Computed values

Task: estimate the LAK on r2SCAN geometries result for a Zn atom (bonded to 4 O; 2.34 Å from the defect) at interstitial H (charge -1; as a hydroxyl; nearest metals Zn at 2.3 Å, In at 2.5 Å, In at 2.8 Å, Zn at 2.8 Å and Ga at 3.1 Å) in amorphous phase of In-Ga-Zn-O with 1:1:2 cation stoichiometry (remark: such values missed their lab check; a learned potential made the glass; it may ionize in a larger cell; metals trap two of the electrons, and in HSE06 such forms are almost never as stable as charge +1; includes a lasting rearrangement of the glass).
Answer: zinc-67 quadrupolar coupling C_Q -7.7 MHz

Task: estimate the LAK on r2SCAN geometries result for a Zn atom (bonded to 4 O at 1.92 to 2.16 Å) in gallium zinc oxide (amorphous, 1 Ga per 1 Zn) (pristine, quenched model 1) (remark: such values missed their lab check; a learned potential made the glass).
Answer: zinc-67 quadrupolar coupling C_Q 26.6 MHz

Q: What does HSE06 on r2SCAN geometries give for a Zn atom (bonded to 3 O; to 4 O without the defect; 3.43 Å from the defect) at interstitial H (charge -1; as a hydroxyl; nearest metals Zn at 2.4 Å, Ga at 2.5 Å, Zn at 2.6 Å, In at 2.8 Å and In at 3.0 Å) in amorphous phase of In-Ga-Zn-O with 5:1:6 cation stoichiometry (remark: such values missed their lab check; a learned potential made the glass; it may ionize in a larger cell; metals trap two of the electrons, and in HSE06 such forms are almost never as stable as charge +1)?
A: The zinc-67 quadrupolar coupling C_Q is 17.3 MHz.

Q: What does LAK on r2SCAN geometries give for a Zn atom (bonded to 4 O; 3.60 Å from the defect) at an O vacancy holding two H (charge 0; as two H on metals; the missing O was bonded to 2 In and 1 Zn; nearest metals In at 2.0 Å, Zn at 2.1 Å, In at 2.1 Å, Zn at 3.6 Å and Zn at 3.6 Å) in a-InGaZnO4 (low density, 5.53 g/cc) (remark: such values missed their lab check; a learned potential made the glass)?
A: The zinc-67 quadrupolar coupling C_Q is -20.6 MHz.